First-principles data

crystal & system & theory & remark & result \\
\hline
heavily doped GaP (F-43m) with 3.12% substitution of P by O ([O] = 7.7×10²⁰ cm⁻³) & periodic array of neutral dopants, at the undoped r2SCAN lattice, no spin-orbit coupling & LAK on r²SCAN geometries & not checked against measurements & undoped-host L-valley offset E_L − E_c 0.230 eV; E_c(Γ) − E_CBM in the undoped host 0.665 eV \\
heavily doped SiGe (F-43m) with 1.56% substitution of Ge by Be ([Be] = 3.7×10²⁰ cm⁻³) & ordered alloy, periodic array of neutral dopants, at the undoped r2SCAN lattice, no spin-orbit coupling & r2SCAN meta-GGA & not checked against measurements & undoped-host L-valley offset E_L − E_c 0.421 eV; doping-induced shift of the L valley relative to the conduction band edge -0.003 eV \\
GaAs (F-43m) with Sb on 6.25% of the As sites (1.4×10²¹ cm⁻³) & periodic array of neutral dopants, at the undoped r2SCAN lattice, no spin-orbit coupling & LAK on r²SCAN geometries & not checked against measurements & undoped-host L-valley offset E_L − E_c 0.276 eV; doping-induced shift of the L valley relative to the conduction band edge -0.034 eV \\
C-doped AlSb (F-43m, 6.25% of Sb sites substituted, 1.1×10²¹ cm⁻³) & periodic array of neutral dopants, at the undoped r2SCAN+rVV10 lattice, no spin-orbit coupling & LAK on r²SCAN geometries & not checked against measurements & undoped-host L-valley offset E_L − E_c 0.216 eV; E_c(Γ) − E_CBM in the undoped host 0.705 eV \\
GaAs (F-43m) with Pb on 1.56% of the Ga sites (3.4×10²⁰ cm⁻³) & periodic array of neutral dopants, at the undoped r2SCAN lattice, no spin-orbit coupling & LAK on r²SCAN geometries & not checked against measurements; its carriers are neither clearly free nor bound & undoped-host L-valley offset E_L − E_c 0.271 eV \\
heavily doped SiGe (F-43m) with 3.12% substitution of Si by Zn ([Zn] = 7.3×10²⁰ cm⁻³) & ordered alloy, periodic array of neutral dopants, at the undoped r2SCAN lattice, no spin-orbit coupling & r2SCAN meta-GGA & not checked against measurements & undoped-host L-valley offset E_L − E_c 0.421 eV; doping-induced shift of the L valley relative to the conduction band edge 0.013 eV \\